r2SCAN on HSE06 geometries gives C on N's site next to interstitial H in BN [F-43m] (charge -1, spin 1/2, about Cs symmetry, nucleus: B with 1 C at 1.56 Å and 3 N at 1.58 to 1.59 Å, 2.16 Å from the atom with the most spin) (remark: this charge is never the stable one) a ¹¹B nuclear quadrupole coupling eQV_zz/h of -1.55 MHz and a net spin within the atom's Voronoi cell of 0.036 electrons.